Calculations on C20H24BrNO3 (P1) with r²SCAN+rVV10 yield a Bader partial charge averaged over C sites of 0.20 e, a Bader partial charge averaged over H sites of 0.03 e, a Bader partial charge averaged over O sites of -1.18 e, a Bader partial charge averaged over N sites of -1.24 e and a Bader partial charge averaged over Br sites of -0.08 e. With r²SCAN+U+rVV10, we obtain for Na2HgMnBr6 (R3) a minimum Mn–Br interatomic distance of 2.65 Å, a minimum Hg–Br interatomic distance of 2.75 Å and a minimum Na–Br interatomic distance of 2.87 Å.